First-principles data

Formula, System, Theory, Remark, Result
bare Ru(0001), "Si atom (bonded to 3 O and C) of intact adsorbed Si(nPr)(OMe)3, coverage 0.63 per nm²", PBEsol ΔSCF on r2SCAN+rVV10 geometries, not checked against measurements, "core-level Si 2p3/2 binding-energy shift (relative to Si bonded to 3 O and C in gaseous Si(nPr)(OMe)3, after adding the adsorbate-free surface's work function) 0.42 eV"
"hydroxylated monoclinic HfO2(-111), with 2.3 terminal OH and 2.3 bridging OH per nm²", "Si atom (bonded to O and 3 C) of intact adsorbed SiMe3(OH), coverage 0.76 per nm²", r2SCAN ΔSCF on r2SCAN+rVV10 geometries, not checked against measurements, core-level Si 2p3/2 binding-energy shift (relative to Si bonded to O and 3 C in gaseous SiMe3(OH)) -0.28 eV; initial-state part of the Si 2p3/2 shift (relative to Si bonded to O and 3 C in gaseous SiMe3(OH)) 0.78 eV; final-state (screening) part of the Si 2p3/2 shift (relative to Si bonded to O and 3 C in gaseous SiMe3(OH)) -1.06 eV
bare W(110) surface, "Si atom (in Cl3Si; bonded to 3 Cl, and to 3 W of the surface) of the adsorbed product of the step SiCl4 → SiCl3* + Cl*, coverage 0.88 per nm²", PBEsol ΔSCF on r2SCAN+rVV10 geometries, not checked against measurements; the product may have lower forms, Si 2p3/2 BE shift from Si with 4 bonded Cl neighbors in SiCl4 vapor (WF of the adsorbate-free surface added) -3.77 eV
OH-terminated α-cristobalite SiO2(101) bearing 4.9 single Si–OH groups per square nanometer, "Si atom (in a molecule with no bond to the surface; bonded to 3 H and N) of intact adsorbed SiH3(NEt2), coverage 0.61 per nm²", r2SCAN ΔSCF on r2SCAN+rVV10 geometries, not checked against measurements, core-level Si 2p3/2 binding-energy shift (relative to Si bonded to 3 H and N in gaseous SiH3(NEt2)) 0.28 eV; initial-state part of the Si 2p3/2 shift (relative to Si bonded to 3 H and N in gaseous SiH3(NEt2)) 0.90 eV; final-state (screening) part of the Si 2p3/2 shift (relative to Si bonded to 3 H and N in gaseous SiH3(NEt2)) -0.62 eV
surface-hydroxylated anatase TiO2(001) (4.7 OH_t/nm²), "Si atom (bonded to N and 3 C) of intact adsorbed trimethyl(pyrrolidino)silane, coverage 0.78 per nm²", r2SCAN ΔSCF on r2SCAN+rVV10 geometries, "not checked against measurements; the real surface's full reconstruction is left out; at best metastable, as a reacted form is lower", core-level Si 2p3/2 binding-energy shift (relative to Si bonded to N and 3 C in gaseous SiMe3(NC4H8)) 0.19 eV; initial-state part of the Si 2p3/2 shift (relative to Si bonded to N and 3 C in gaseous SiMe3(NC4H8)) 1.30 eV; final-state (screening) part of the Si 2p3/2 shift (relative to Si bonded to N and 3 C in gaseous SiMe3(NC4H8)) -1.11 eV
bare Ir(111), "Si atom (in a molecule with no bond to the surface; bonded to N and 3 C; one of 2 alike) of intact adsorbed SiMe3(NHSiMe3), coverage 0.98 per nm²", PBEsol ΔSCF on r2SCAN+rVV10 geometries, "not checked against measurements; at best metastable, as a reacted form is lower", "core-level Si 2p3/2 binding-energy shift (relative to Si bonded to N and 3 C in gaseous SiMe3(NHSiMe3), after adding the adsorbate-free surface's work function) -0.59 eV"
"bare Si0.5Ge0.5(100), with buckled dimers (p(2×2))", "Si atom (bonded to 3 Cl and Si, and to Ge of the surface) of intact adsorbed Si2Cl6, coverage 0.82 per nm²", HSE06 ΔSCF on r2SCAN+rVV10 geometries, "not checked against measurements; one random arrangement of the alloy; at best metastable, as a reacted form is lower", Si 2p3/2 binding energy minus that of Si bonded to 3 Cl and Si in gaseous Si2Cl6 -2.50 eV
bare Pt(111) surface, "Si atom (bonded to N and 3 C) of intact adsorbed SiMe3(NMe2), coverage 0.94 per nm²", r2SCAN ΔSCF on r2SCAN+rVV10 geometries, not checked against measurements, "core-level Si 2p3/2 binding-energy shift (relative to Si bonded to N and 3 C in gaseous SiMe3(NMe2), after adding the adsorbate-free surface's work function) 0.51 eV; initial-state part of the Si 2p3/2 shift (relative to Si bonded to N and 3 C in gaseous SiMe3(NMe2), after adding the adsorbate-free surface's work function) 2.27 eV; final-state (screening) part of the Si 2p3/2 shift (relative to Si bonded to N and 3 C in gaseous SiMe3(NMe2), after adding the adsorbate-free surface's work function) -1.76 eV"
"hydroxylated wurtzite ZnO(10-10) bearing terminal OH, bridging OH and H2O at 3.0, 3.0 and 3.0 per nm² respectively", "Si atom (in Cl3Si; bonded to 3 Cl, and to O of the surface) of the adsorbed product of the step O-H* + SiCl4 → O-SiCl3* + HCl, coverage 0.75 per nm²", HSE06 ΔSCF on r2SCAN+rVV10 geometries, not checked against measurements; the product may have lower forms, "Si 2p3/2 XPS peak shift in binding energy, referenced to Si with 4 bonded Cl neighbours in SiCl4 vapour -2.28 eV"
adsorbate-free cubic-phase TaN(100) with structural distortion, "Si atom (bonded to 3 H and Si, and to N of the surface) of intact adsorbed Si2H6, coverage 0.65 per nm²", RPBE ΔSCF on r2SCAN+rVV10 geometries, "not checked against measurements; the thin slab distorts; the surface is metastable, as it has a lower form; the slab is probably too thin, so it may be 0.4 eV off; at best metastable, as a reacted form is lower", Si 2p3/2 binding energy shift with respect to Si bound to 3 H and another Si in gaseous Si2H6 (adsorbate-free surface's work function added) -2.18 eV
clean β-Si3N4(10-10) surface, "Si atom (in C3H9Si; bonded to 3 C, and to N of the surface) of reacted SiMe3Cl (split into C3H9Si (on N) and Cl (on Si)), coverage 0.76 per nm²", r2SCAN ΔSCF on r2SCAN+rVV10 geometries, not checked against measurements; other products may be lower, Si 2p3/2 XPS chemical shift vs. Si bonded to 3 C and one Cl in gas-phase TMCS -0.94 eV; ΔEIS(Si 2p3/2) relative to Si bonded to 3 C and Cl in gaseous SiMe3Cl 0.22 eV; relaxation contribution to the Si 2p3/2 BE shift relative to Si bonded to 3 C and Cl in the free SiMe3Cl molecule -1.16 eV
"Si(110), with one H on each top Si atom", "Si atom (in SiH3; bonded to 3 H, and to Si of the surface) of the adsorbed product of the step Si-H* + SiH3(NiPr2) → Si-SiH3* + HNiPr2, coverage 0.80 per nm²", HSE06 ΔSCF on r2SCAN+rVV10 geometries, not checked against measurements; the product may have lower forms, ΔBE(Si 2p3/2) vs. Si bonded to 3 H and N in SiH3(NiPr2)(g) -1.69 eV